Crystal  Symmetry  Case  Functional  Exfoliation energy in HSE06+TS [meV/Å²]
InGeTe3  P-31m, trigonal  scheme: MBD-FI, parts: layers  HSE06+TS (on r2SCAN+rVV10's structures)  17.8